* β-Si₃N₄(0001) surface terminated with 6.0 OH nm⁻² and 6.0 NH nm⁻², reaction O-H* + Ru(tmm)(CO)3 → O-Ru(CO)3(tmm·H)* (Ru(tmm)(CO)3 = tricarbonyl(trimethylenemethane)ruthenium) at a full inhibitor layer of bis(dimethylamino)dimethylsilane (bound by SiMe2(NMe2)2 + H* → SiC4H12N* + C2H7N; 2.0 per nm²), at a gas pressure of 10 Pa, in a 1.50 nm² simulation cell: transition-state theory on ωB97M-V//r²SCAN+rVV10 (remark: not checked against measurements; a structure isn't fully relaxed; from a constrained structure, not a true saddle; the slab has a lower form; with estimated vibrations) decadic logarithm of the rate coefficient in s⁻¹ for reaction out of the adsorbed state at 250 °C -25.0